Calculated properties

According to GGA-PBEsol, $\mathrm{Ag_{Ir}}$ in AlIr$_{2}$Ti (I4/mmm) (1 of 16 replaced) has a ΔE$_{sub}$ of 2.19 eV. According to HSE, the (11$\bar{2}$0) surface plane of PdIr$_{2}$Fe (R3m) (d$_{slab}$ = 6.7 Å) has a D(E) averaged from about 0.2 eV below to about 0.2 eV above E$_{F}$ of 0.445 states/eV per atom, a spin polarization near the Fermi level of 26.00 % and a maximum local spin moment of 3.422 Bohr magnetons. At the r2SCAN-L level, a neutral Te vacancy defect (site 2 of 8) in Mo1 Te8 Ti1 W2 (P3m1) (pure-element reservoirs, 36-atom supercell) (remark: doubtful: it includes the strain energy of another functional's geometry) shows a defect formation enthalpy ΔH$_{f}$ of 2.13 eV. At the r²SCAN level, $\mathrm{Te_{Se}}$ (site 2 of 3) in GaMnLa$_{3}$Se$_{7}$ (P6$_{3}$) (1 of 28 replaced) (remark: not the ground state) shows a ΔE$_{sub}$ of 0.85 eV. According to r²SCAN, Sn$_{3}$InNi$_{2}$ (P4$_{2}$/mcm) has an average volume per atom of 19.8 Å^3/atom. According to r²SCAN, Hf6CoZn2 (P-62m) has a length of lattice vector a of 7.769 angstrom and a cell length c of 3.249 angstrom. According to GGA-PBEsol, $\mathrm{B_{As}}^{×}$ (next to 3 Al and 1 In) in Al$_{2}$InBAs$_{4}$ (R3m) (32-atom simulation cell, with respect to the elemental phases) (remark: doubtful) has a defect formation enthalpy ΔH$_{f}$ of 2.21 eV. According to DFT-LDA, the (110) surface of Y4HfN5 (I4/m) (10.7 Å film) has a work function φ of 1.32 eV. According to GGA-PBEsol, SnHf$_{2}$ (I4/mmm) has a softest optical mode frequency at q = 0 (negative if unstable) of 145.7 1/cm. According to GGA-PBEsol, the (100) surface of BaRu2Ge2 (Fddd) (9.5 Å film) has a work function φ of 3.85 eV. According to GAM, Pd substituting for Cu in MgTiCu4In2 (P4/mmm) (1 in 16) has a D(E) averaged from about 0.4 eV below to about 0.4 eV above E$_{F}$ of 0.372 states/eV per atom. According to r²SCAN, the (10$\bar{1}$0) surface plane of Sn$_{2}$Al$_{3}$CoSc$_{3}$ (P$\bar{6}$2m) (d$_{slab}$ = 12.0 Å) has a calculated bandgap energy of 0.00 eV. According to PET-OMat-S+D3(BJ) (machine-learned potential), the (100) surface plane of CuBaAs (I4$_{1}$md) (d$_{slab}$ = 11.0 Å) has a γ$_{surf}$ of 1.05 J/m2. At the r²SCAN level, neutral Ti on the K site (site 1 of 2) in K3 O9 Ta2 Ti1 (P3̄m1) (30-atom host supercell) shows a D(E) averaged from about 0.4 eV below to about 0.4 eV above E$_{F}$ of 0.222 states/eV per atom. According to r²SCAN, Al$_{8}$Mn$_{4}$Sc (C2/m) has a length of lattice vector a of 9.924 angstrom, a cell length b of 8.661 angstrom and a cell length c of 4.848 angstrom. According to PET-OMat-S (machine-learned potential), Fe4CoGa (P4/mmm) has a Voigt–Reuss–Hill shear modulus of 67.45 GPa, a Hill-averaged Young's modulus of 173.4 GPa, an elastic stiffness constant C$_{11}$ of 180.0 GPa, an elastic stiffness constant C$_{12}$ of 105.0 GPa, an elastic stiffness constant C$_{13}$ of 114.0 GPa and an elastic stiffness constant C$_{33}$ of 187.5 GPa.